Crystal, Case, Method, Remark, Ligand-uptake reaction energy [eV]
amorphous HfO2 surface with an F coverage of 6.7 nm⁻², "reaction Hf(NMe2)2* + F* + Ga(NMe2)3(g) → Hf(NMe2)3* + GaF(NMe2)2(g) at a top Hf atom (originally bonded to 5 F and 1 O), 1.19 nm² surface cell", HSE06-D3(BJ)//r²SCAN+rVV10, "not checked against measurements; one patch of a glass that a learned potential made; the surface is metastable, as it has a lower form", 0.58